First-principles data

r²SCAN predicts that YPtCu intermetallic in Pnma, orthorhombic has an incompressibility of 122 GPa.